Simulation summary

r²SCAN+rVV10//rev-vdW-DF2 run on the reaction MoCp2Cl2* → MoCp2Cl* + Cl* on Mo(110) precovered with 14.3 Zn per nm², 1.75 nm² cell (remark: the same calculation in rev-vdW-DF2 missed its lab check on clean surfaces' barriers; the top lies below the separated reactants or products) finished: barrier height from the adsorbed reactant to the transition state = -0.01 eV, TS energy vs. gas-phase reactant = -1.52 eV
rev-vdW-DF2 run on reaction Al(Me-amd)I* → Al(Me-amd)* + I* on Al/Cu-terminated θ-CuAl2(101), Me-amd: N,N'-dimethylacetamidinate (remark: this method missed its lab check) finished: barrier height from the adsorbed reactant to the transition state = 0.22 eV
optB88-vdW//rev-vdW-DF2 run on dissociation of adsorbed CH3CH2I into adsorbed CH3CHI and H on Cl-precovered Ir(111) (7.8 Cl atoms per nm²), lateral cell area: 1.03 nm² (remark: the same calculation in rev-vdW-DF2 missed its lab check on clean surfaces' barriers; the barrier may be too high, as the path starts above the reactants' lowest state; the layer rearranges into a higher form than its reference, and a lower one may exist; the search may have missed a lower arrangement of the layer) finished: barrier height from the adsorbed reactant to the transition state = 1.65 eV, reverse reaction barrier with respect to separately adsorbed products = 0.88 eV, TS energy vs. gas-phase reactant = 1.11 eV, ETS(covered) − ETS(clean), both relative to the gas phase = 1.42 eV
RPBE//rev-vdW-DF2 run on cyclo[C(CH3)(SiCl2)CHCHCHCH]* → cyclo[C(CH3)(SiCl)CHCHCHCH]* + Cl* over Si-terminated HfSi(210) in the b < c < a axis setting (remark: the top lies below the separated reactants or products) finished: barrier height from the adsorbed reactant to the transition state = -0.22 eV
r²SCAN+rVV10//rev-vdW-DF2 run on Al(CH3)F_ads → Al(CH3)_ads + F_ads on aluminum-terminated Ni2Al3(10-11) (remark: the same calculation in rev-vdW-DF2 missed its lab check) finished: barrier height from the adsorbed reactant to the transition state = 0.52 eV
rev-vdW-DF2 run on surface reaction CH3CH(CH3)OH* → CH3CH(CH2)OH* + H* over Ru(0001) at a Me-amd coverage of 3.1 per nm², 1.59 nm² cell, Me-amd: N,N'-dimethylacetamidinate (remark: this method missed its lab check on clean surfaces' barriers; the barrier may be too high, as the path starts above the reactants' lowest state) finished: barrier height from the adsorbed reactant to the transition state = 1.26 eV, TS energy vs. gas-phase reactant = 0.87 eV
r²SCAN+rVV10//rev-vdW-DF2 run on SiH2Cl2* → SiH2Cl* + Cl* over Ni/Si-terminated NiSi(111) carrying 1.9 dmap/nm², 1.54 nm² cell, dmap: 1-dimethylamino-2-propoxide (remark: the same calculation in rev-vdW-DF2 missed its lab check on clean surfaces' barriers; an adsorbed state may be short-lived; only a state on top of the layer, and a chemisorbed one may have been missed; the layer has a lower arrangement that the search missed; the barrier may be too high, as the path starts above the reactants' lowest state; only an estimate, as no saddle converged) finished: barrier height from the adsorbed reactant to the transition state = 0.43 eV
rev-vdW-DF2 run on Hf(NH3)Cl(ads) → HfCl(ads) + NH3(ads) on mixed-terminated (Hf/N) HfN(100) (remark: this method missed its lab check; the saddle is mainly another motion than the bond's breaking) finished: barrier height from the adsorbed reactant to the transition state = 0.55 eV